First-principles data

DD-PBE0 on HSE06 geometries predicts that the $\mathrm{Ti_{Al}}$-$\mathrm{Ca_{Al}}$ complex in wurtzite aluminum nitride (charge -1, spin 1/2, about Cs symmetry) has a sum of Al atomic spin populations of 0.05 electrons, a sum of Ca atomic spin populations of 0.00 electrons, a sum of N atomic spin populations of 0.08 electrons and a sum of Ti atomic spin populations of 0.87 electrons.